DFT results

## Cr3 Ge1 Na3 O8 (P2/m, no. 10), +2% [010] uniaxial strain, lateral dimensions fixed
DFT-PBEsol results
magnetization M: 0.20 μB/atom

## Au4SSe (Amm2)
SevenNet-l3i5 (machine-learned potential) results
cell volume per atom: 23.7 A^3/atom